Simulation summary

[LAK on r²SCAN geometries] glassy InGaZnO4, O atom (bonded to 2 In and 2 Ga at 1.87 to 2.38 Å), pristine structure from quench run 8 (remark: such values missed their lab check; a learned potential made the glass; the sign means little, as η is near 1): ¹⁷O C_Q = -1.66 MHz
[HSE06 on r²SCAN geometries] amorphous In-Ga-Zn oxide (In:Ga:Zn = 5:1:3), O atom (bonded to 3 In and 1 Zn; 3.50 Å from the defect) at an O vacancy holding two H (charge 0; as two H on metals; the missing O was bonded to 2 In and 1 Zn; nearest metals In at 2.1 Å, In at 2.1 Å, Zn at 2.2 Å, In at 3.2 Å and Zn at 3.2 Å) (remark: such values missed their lab check; a learned potential made the glass): ¹⁷O C_Q = -1.05 MHz
[r2SCAN] a-In-Ga-O (cation ratio In:Ga = 1:1), O atom (bonded to 1 In and 2 Ga at 1.84 to 2.08 Å), pristine structure from quench run 1 (remark: such values missed their lab check; a learned potential made the glass): ¹⁷O C_Q = 5.56 MHz, asymmetry η_Q of the quadrupole coupling tensor = 0.11
[LAK on r²SCAN geometries] amorphous mixed oxide of indium, gallium and zinc in the atomic proportions 1:2:1, O atom (bonded to 1 In and 3 Zn; 2.95 Å from the defect) at interstitial H (charge -1; as a hydroxyl; nearest metals Zn at 2.3 Å, Zn at 2.4 Å, Ga at 2.5 Å, In at 2.7 Å and In at 3.0 Å) (remark: such values missed their lab check; a learned potential made the glass; metals trap two of the electrons, and in HSE06 such forms are almost never as stable as charge +1): ¹⁷O C_Q = -1.53 MHz
[r²SCAN with semicore states] amorphous In-Ga-Zn oxide (In:Ga:Zn = 2:1:1), O atom (bonded to 2 In, 1 Ga and 1 Zn at 1.89 to 2.49 Å), defect-free, quenched sample 7 (remark: such values missed their lab check; a learned potential made the glass): ¹⁷O C_Q = 5.00 MHz
[HSE06 on r²SCAN geometries] amorphous mixed oxide of indium, gallium and zinc in the atomic proportions 2:2:1, O atom (bonded to 2 In and 1 Zn at 1.97 to 2.09 Å), pristine structure from quench run 5 (remark: such values missed their lab check; a learned potential made the glass): ¹⁷O C_Q = 4.55 MHz
[r2SCAN] amorphous mixed oxide of indium, gallium and zinc in the atomic proportions 4:2:3, O atom (bonded to 2 In and 2 Zn at 1.98 to 2.23 Å), pristine structure from quench run 5 (remark: such values missed their lab check; a learned potential made the glass; the sign means little, as η is near 1): ¹⁷O C_Q = 2.15 MHz, asymmetry η_Q of the quadrupole coupling tensor = 1
[r2SCAN] amorphous In-Ga-Zn oxide (In:Ga:Zn = 1:1:2), O atom (bonded to 1 In, 1 Ga and 1 Zn; 3.07 Å from the defect) at an O vacancy holding two H (charge +2; as one H on metal and a hydroxyl; the missing O was bonded to 3 In and 1 Zn; nearest metals Zn at 1.9 Å, In at 2.0 Å, In at 2.3 Å, In at 2.9 Å and Zn at 3.7 Å) (remark: such values missed their lab check; a learned potential made the glass): ¹⁷O C_Q = 5.91 MHz, asymmetry η_Q of the quadrupole coupling tensor = 0.23
[HSE06 on r²SCAN geometries] amorphous mixed oxide of indium, gallium and zinc in the atomic proportions 1:3:2, O atom (bonded to 1 Ga and 2 Zn; 2.60 Å from the defect) at interstitial H (charge -1; as H on metal; nearest metals In at 1.7 Å, Zn at 1.9 Å, Ga at 2.3 Å, Ga at 2.9 Å and In at 3.3 Å) (remark: such values missed their lab check; a learned potential made the glass; usually not the lowest form at this charge): ¹⁷O C_Q = 4.08 MHz
[r2SCAN] glassy Ga2O3, O atom (neighbours Ga at 1.92 Å (which has 4 O), Ga at 1.99 Å (5 O), Ga at 2.02 Å (5 O); 2.51 Å from the defect) at interstitial H (charge -1; as H on metal; nearest metals Ga at 1.7 Å, Ga at 1.8 Å, Ga at 2.6 Å, Ga at 3.2 Å and Ga at 3.4 Å) (remark: such values missed their lab check; a learned potential made the glass; usually not the lowest form at this charge): ¹⁷O C_Q = -3.32 MHz, asymmetry η_Q of the quadrupole coupling tensor = 0.78
[HSE06 on r²SCAN geometries] amorphous Ga-Zn oxide (Ga:Zn = 1:5), O atom (bonded to 1 Ga and 3 Zn; 3.48 Å from the defect) at an O vacancy (charge 0; the missing O was bonded to 4 Zn; nearest metals Zn at 1.5 Å, Zn at 1.6 Å, Zn at 2.3 Å, Zn at 2.4 Å and Zn at 3.6 Å) (remark: such values missed their lab check; a learned potential made the glass): ¹⁷O C_Q = 3.72 MHz